Within MACE-MPA-0 (machine-learned potential), CaLaAlO4 (I4mm) (+3% biaxial strain in the (110) plane, other dimensions held) is found to have an energy relative to the unstrained structure of 24.19 meV atom⁻¹ and a mean in-plane stress σ_∥ (positive = tensile) of 9.676 GPa.
Within HSE06, ordered InP0.5As0.5 (P3m1) is found to have a computed VBM–CBM gap of 0.65 eV.